Formula & System & Functional & Remark & log10 of the first-order rate constant in s⁻¹ for barrier crossing from the adsorbed state at 100 °C & log10 of the first-order rate constant in s⁻¹ for barrier crossing from the adsorbed state at 200 °C & log10 of the first-order rate constant in s⁻¹ for barrier crossing from the adsorbed state at 300 °C & log10 of the first-order rate constant in s⁻¹ for barrier crossing from the adsorbed state at 400 °C \\
\hline
α-cristobalite SiO2(101) surface with 4.9 single silanol groups/nm² & reaction Sn-O-H* + SiH(NMe2)3 → Sn-O-SiH(NMe2)2* + HNMe2 (next cycle's ligand exchange; following O-H* + SnCl4 → O-SnCl3* + HCl and then O-SnCl3* + H2O → O-SnCl2(OH)* + HCl and then O-SnCl2(OH)* + H2O → O-SnCl(OH)2* + HCl and then O-SnCl(OH)2* + H2O → O-Sn(OH)3* + HCl; the grafted Sn is bonded to one O and one OH of the surface), 1.63 nm² cell & transition-state theory on r²SCAN+rVV10 & this method missed its lab check on barriers; a lower path may exist; the barrier may be largely the molecule's release from another site; the starting surface has a lower form & 5.6 & 7.2 & 8.2 & 8.9 \\